Simulation summary

We ran PBEsol on HSE06 geometries on Si on Hf's site next to interstitial N in monoclinic HfO2 (space group P21/c) (charge +2, spin 1/2, about C1 symmetry) and found that its total spin population on the Hf atoms is 0.04 electrons, its total spin population on the N atoms is 0.52 electrons, its total spin population on the O atoms is 0.43 electrons and its total spin population on the Si atoms is 0.01 electrons.